Simulation summary

[LAK on r2SCAN geometries] Se-doped β-Ga2O3 (C2/m, 1.11% of O sites substituted, 6.3×10²⁰ cm⁻³), q = 0 dopants in a periodic supercell, 3 Ga first neighbours incl. 1 tetrahedral Ga, undoped-host r2SCAN lattice parameters, scalar-relativistic (remark: not checked against measurements): shift of the valence band maximum on doping, referenced to the host atomic cores = -0.052 eV, Bloch spectral weight of the VB edge = 81 %, percentage contribution of selenium to the valence band maximum (VBM) = 0.9 %, CBM shift upon doping, with host-core alignment = 0.065 eV, Bloch character retained by the conduction band edge = 98 %, Se contribution to the conduction band minimum = 0.7 %
[TASK on r2SCAN geometries] Fd-3m germanium host with magnesium impurities at 3.12% occupancy of the Ge site (1.4×10²¹ cm⁻³), periodic arrangement of neutral dopant atoms, undoped bulk r2SCAN cell dimensions, without spin-orbit coupling, E_CBM evaluated at L (remark: not checked against measurements): shift of the valence band maximum on doping, referenced to the host atomic cores = 0.352 eV, Bloch spectral weight of the VB edge = 83 %, percentage contribution of magnesium to the valence band maximum (VBM) = 1.6 %, CBM shift upon doping, with host-core alignment = 0.154 eV, Bloch character retained by the conduction band edge = 82 %, Mg contribution to the conduction band minimum = 0.2 %
[HSE06 on r2SCAN geometries] Zn2SnO4 (P4122) with In on 12.5% of the Zn sites (3.1×10²¹ cm⁻³), periodic array of neutral dopants, site beside 4 O, at the undoped r2SCAN lattice, site symmetry 2, no spin-orbit coupling (remark: not checked against measurements; another form is close in energy, and other methods may prefer it): shift of the valence band maximum on doping, referenced to the host atomic cores = -0.105 eV, Bloch spectral weight of the VB edge = 98 %, percentage contribution of indium to the valence band maximum (VBM) = 0.5 %, CBM shift upon doping, with host-core alignment = -0.646 eV, Bloch character retained by the conduction band edge = 97 %, In contribution to the conduction band minimum = 13 %
[TASK on r2SCAN geometries] BP:S (F-43m, [S] = 2.7×10²¹ cm⁻³, 6.25% of the P sublattice), periodic charge-neutral doping, pristine r2SCAN lattice constants, SOC not included (remark: not checked against measurements): shift of the valence band maximum on doping, referenced to the host atomic cores = -0.174 eV, Bloch spectral weight of the VB edge = 98 %, percentage contribution of sulfur to the valence band maximum (VBM) = 2.5 %, CBM shift upon doping, with host-core alignment = -0.161 eV, Bloch character retained by the conduction band edge = 98 %, S contribution to the conduction band minimum = 6.3 %